Computed values

Crystal & System & Method & Remark & Initial-state Ga 1s binding-energy shift (relative to its element's mean in the defect-free film) [eV] & Initial-state Ga 1s binding-energy shift (relative to the same atom without the defect) [eV] \\
\hline
amorphous Ga$_2$O$_3$ & Ga atom (bonded to 4 O; 2.35 Å from the defect) at interstitial H (charge +1; as a hydroxyl; nearest metals Ga at 2.3 Å, Ga at 2.3 Å, Ga at 2.5 Å, Ga at 2.5 Å and Ga at 3.1 Å) & r²SCAN & not checked against measurements; a learned potential made the glass; without the cell's charged background, about 0.2 eV higher per unit of positive charge; with the core hole its sign may differ & 0.02 & 0.27 \\
amorphous In-Ga-Zn oxide (In:Ga:Zn = 2:3:1) & Ga atom (with a share of the trapped electrons; neighbours O at 1.87, 1.90 and 1.94 Å; nearest metal Ga at 2.44 Å; 1.76 Å from the defect) at an O vacancy (charge 0; the missing O was bonded to 1 In and 2 Ga; nearest metals Ga at 1.7 Å, Ga at 1.8 Å, In at 2.6 Å, In at 3.2 Å and Zn at 3.5 Å) & r²SCAN & not checked against measurements; a learned potential made the glass; with the core hole its sign may differ & 0.02 & 0.03 \\
amorphous indium-gallium oxide (1:1 In:Ga) & Ga atom (bonded to 4 O; 3.83 Å from the defect) at an O vacancy holding one H (charge -1; as H on metal; the missing O was bonded to 4 In; nearest metals In at 2.0 Å, In at 2.1 Å, In at 2.3 Å, In at 2.4 Å and In at 3.8 Å) & r²SCAN & not checked against measurements; a learned potential made the glass; it may ionize in a larger cell; metals trap two of the electrons, and in HSE06 such forms are almost never as stable as charge +1; without the cell's charged background, about 0.2 eV higher per unit of positive charge; with the core hole its sign may differ & 0.01 & 0.11 \\
amorphous gallium-zinc oxide (2:1 Ga:Zn) & Ga atom (bonded to 4 O; 3.01 Å from the defect) at interstitial H (charge -1; as a hydroxyl; nearest metals Ga at 2.5 Å, Zn at 2.5 Å, Zn at 2.5 Å, Ga at 3.0 Å and Ga at 3.0 Å) & r²SCAN & not checked against measurements; a learned potential made the glass; metals trap two of the electrons; includes a lasting rearrangement of the glass; without the cell's charged background, about 0.2 eV higher per unit of positive charge; with the core hole its sign may differ & 0.03 & 0.23 \\
amorphous In-Ga-Zn oxide (In:Ga:Zn = 1:4:1) & Ga atom (bonded to 5 O; 3.65 Å from the defect) at interstitial H (charge -1; as a hydroxyl; nearest metals Ga at 2.4 Å, Ga at 2.5 Å, In at 2.5 Å, Ga at 3.3 Å and Ga at 3.5 Å) & r²SCAN & not checked against measurements; a learned potential made the glass; the structure isn't a minimum in HSE06; metals trap two of the electrons, and in HSE06 such forms are almost never as stable as charge +1; includes a lasting rearrangement of the glass; without the cell's charged background, about 0.2 eV higher per unit of positive charge; with the core hole its sign may differ & 0.08 & 0.12 \\
amorphous gallium-zinc oxide (1:1 Ga:Zn) & Ga atom (bonded to 4 O; 3.64 Å from the defect) at an O vacancy (charge +2; the missing O was bonded to 2 Ga and 1 Zn; nearest metals Zn at 1.5 Å, Ga at 2.1 Å, Ga at 2.9 Å, Zn at 3.1 Å and Ga at 3.3 Å) & r²SCAN & not checked against measurements; a learned potential made the glass; includes a lasting rearrangement of the glass; without the cell's charged background, about 0.2 eV higher per unit of positive charge; with the core hole its sign may differ & 0.60 & 0.38 \\
amorphous indium-gallium oxide (1:5 In:Ga) & Ga atom (bonded to 4 O; 2.83 Å from the defect) at interstitial H (charge +1; as a hydroxyl; nearest metals Ga at 2.4 Å, Ga at 2.5 Å, Ga at 2.6 Å, Ga at 2.8 Å and Ga at 3.1 Å) & r²SCAN & not checked against measurements; a learned potential made the glass; includes a lasting rearrangement of the glass; without the cell's charged background, about 0.2 eV higher per unit of positive charge; with the core hole its sign may differ & -0.27 & 0.00 \\
amorphous indium-gallium oxide (1:2 In:Ga) & Ga atom (bonded to 5 O; 2.23 Å from the defect) at an O vacancy (charge +2; the missing O was bonded to 1 In and 2 Ga; nearest metals Ga at 2.1 Å, Ga at 2.2 Å, In at 2.9 Å, In at 3.3 Å and Ga at 3.4 Å) & r²SCAN & not checked against measurements; a learned potential made the glass; without the cell's charged background, about 0.2 eV higher per unit of positive charge; with the core hole its sign may differ & 0.37 & 0.61 \\
low-density non-crystalline InGaZnO$_4$ (mass density 5.24 g/cm³) & Ga atom (bonded to 5 O; 3.65 Å from the defect) at an O vacancy with one H 2.5 Å away (charge -1; as H on metal; the missing O was bonded to 2 In and 2 Zn; the metals nearest to the vacant site are In at 1.7 Å, Zn at 1.8 Å, In at 2.1 Å, Zn at 2.3 Å and Ga at 3.4 Å) & r²SCAN & not checked against measurements; a learned potential made the glass; it may ionize in a larger cell; metals trap two of the electrons, and in HSE06 such forms are almost never as stable as charge +1; without the cell's charged background, about 0.2 eV higher per unit of positive charge; with the core hole its sign may differ & -0.58 & -0.02 \\
amorphous InGaZnO_x (In/Ga/Zn molar ratio 1/3/2) & Ga atom (bonded to 4 O; 3.13 Å from the defect) at interstitial H (charge +1; as a hydroxyl; nearest metals Ga at 2.3 Å, Ga at 2.4 Å, Zn at 2.5 Å, Zn at 2.9 Å and Ga at 3.1 Å) & r²SCAN & not checked against measurements; a learned potential made the glass; includes a lasting rearrangement of the glass; without the cell's charged background, about 0.2 eV higher per unit of positive charge; with the core hole its sign may differ & -0.01 & 0.02 \\